DFT results

| Crystal | Space group | Method | Enthalpy of formation [eV/atom] | expt. |
|---|---|---|---|---|
| bixbyite Al2O3 | Ia-3 | DFT-r2SCAN | -3.27 | Al2O3 (rhombohedral, R-3c): formation enthalpy = -1675.7 kJ/mol (298 K) |
| Sb₃GaSe₄Te₂ | No. 8 | r2SCAN+D3(BJ) | -0.27 | - |